Simulation summary

r2SCAN gives Sr3Cu4Zn2 (C2/m) a mean Sr Bader volume of 21.5 Å3, a mean Cu Bader volume of 22.2 Å3 and a mean Zn Bader volume of 22.9 Å3. HSE06 predicts that RbSe5Tl (Cm, #8) has a calculated Eg of 1.22 eV. r²SCAN+rVV10 predicts that C8H4N2O2 (P21/c, #14) has an energy above the hull (EAH) of 303 meV/atom, an E_coh of 5.52 eV/atom and a theoretical density of 1.71 g/cm³. r2SCAN gives Au5Bi4Pd (I4, #79) an interband contribution to ε2 at 0.5 eV of 144, an interband contribution to ε2 at 0.75 eV of 90, an interband contribution to ε2 at 1 eV of 63, an interband contribution to ε2 at 1.25 eV of 43, an interband contribution to ε2 at 1.5 eV of 30 and an interband contribution to ε2 at 2 eV of 22. r²SCAN+rVV10 shifted to the HSE06 gap gives AuBrCl2K4 (P2/m, #10) an E_onset (direct absorption, α = 1/μm) of 3.73 eV, a calculated blueshift of the absorption onset from the bandgap of 0.00 eV, an E_onset (direct absorption, α = 10/μm) of 3.90 eV, an absorption coefficient at 589 nm from direct transitions of 0.00 per μm and a theoretical maximum power conversion efficiency of a 0.5 μm thick solar cell from direct absorption of 0.4 %. r2SCAN predicts that Ba2O6PuTh (I4/m, #87) has a shortest Pu–O bond length of 2.22 angstrom, a shortest Th–O bond length of 2.29 angstrom and a shortest Ba–O bond length of 2.80 angstrom. r²SCAN+U predicts that Al3FeO8Zn2 (R-3m, #166) has a mean atomic spin moment of iron including its induced spin density of 5 Bohr magnetons. r2SCAN predicts that HMoNaO5Zn (Pnma, #62) has an energy spacing of the two uppermost valence bands of 0.00 eV. r2SCAN gives Ag4Au3In2 (P-1, #2) a formation energy per atom of -0.12 eV/atom. r2SCAN predicts that Ca2GaRh2Sn3 (Cm, #8) has a C11 of 99.1 GPa, a C12 of 46.2 GPa, a C13 of 41.9 GPa, a C22 of 148 GPa, a C23 of 81.2 GPa and a C33 of 108 GPa. r2SCAN gives CeScS3 (Pnma) a number of electrons in occupied 5d states per Ce atom of 1.7, a number of electrons in occupied 4f states per Ce atom of 1.2, an occupied Ce 4f band center relative to the valence band maximum of -0.27 eV, a number of electrons in occupied 3d states per Sc atom of 1.6, a number of electrons in occupied 3p states per S atom of 4.7 and an occupied S 3p band center relative to the valence band maximum of -3.08 eV. r2SCAN gives Hf6NZr3 (Cmc21, #36) a shortest Hf–N bond length of 2.22 angstrom, a shortest Zr–N bond length of 2.26 angstrom and a shortest Hf–Zr bond length of 3.13 angstrom. r2SCAN gives NdCoSb2 (P4/nmm) a Fermi-level density of states of 0.39 per eV per atom. r2SCAN gives BaCu2EuF2S2 (P4mm, #99) an opposite-spin valence band edge below the VBM of 1.54 eV and a conduction band edge splitting ΔEc between spin channels of 0.02 eV. r²SCAN+rVV10 predicts that Br6CsHOs (P-1, #2) has a magnitude of the Os spin magnetic moment with spin-orbit coupling of 1.09 Bohr magnetons. r2SCAN gives MgO6Pd3 (Cmmm, #65) a number of electrons in occupied 4d states per Pd atom of 8.1, an occupied Pd 4d band center relative to the valence band maximum of -3.79 eV, a number of electrons in occupied 2p states per O atom of 4.9 and an occupied O 2p band center relative to the valence band maximum of -4.12 eV. r²SCAN+rVV10 predicts that BaBr8In6 (P-3, #147) has a formation energy per atom of -1.03 eV/atom. r²SCAN+rVV10 predicts that HfPbSe4Tl2 (C2/c, #15) has an electron effective mass along an axis tilted 13 degrees from [10−1] of 0.23 mₑ, an electron m* (∥ b) of 0.31 mₑ and an electron effective mass along an axis tilted 32 degrees from [101] of 0.45 mₑ. r²SCAN+U gives BiCu2NaO4 (P4/nmm, #129) an EFG tensor eigenvalue Vzz for O of -7.06 ×10²¹ V/m², an EFG asymmetry parameter η at the O site of 0.72, an O quadrupolar coupling magnitude of 4.37 MHz and a highest-frequency O NQR line of 1.21 MHz. r²SCAN+rVV10 gives Ag6BiBr12 (R-3, #148) a Fermi-level density of states of 0.73 per eV per atom. r²SCAN+rVV10 predicts that Ag6Br12Mo (R-3, #148) has a shortest Mo–Br bond length of 2.50 angstrom and a shortest Ag–Br bond length of 2.66 angstrom. r2SCAN predicts that Ge3IrLa2 (Pmm2, #25) has a mean Bader effective charge QB of La of 1.57 e, a mean Bader effective charge QB of Ir of -1.38 e and a mean Bader effective charge QB of Ge of -0.58 e. r2SCAN predicts that Nd2O12S3 (C2/c, #15) (remark: 4f levels left out) has an energy above the hull (EAH) of 0.0 meV/atom and a theoretical density of 4.00 g/cm³. In the lab, it shows a density of 3.96 g/cm³. r²SCAN + SOC predicts that C10H4I2 (P21/c) has a valence-band spin-splitting energy of 0.00 meV, a valence-band spin-splitting coefficient α of 0.00 eV Å, a spin-orbit-induced spin splitting in the conduction band of 0.00 meV and a spin-splitting coefficient αCB of 0.00 eV Å.